Simulation summary

PET-MAD-S 1.6 (machine-learned potential) predicts that a 2D slab of ZnAlGaP2I2 has a mean in-plane Young's modulus of the sheet of 25.96 N/m and an energy of mixing from ZnAl2P2I2 and ZnGa2P2I2 as such sheets of -2.646 meV/atom.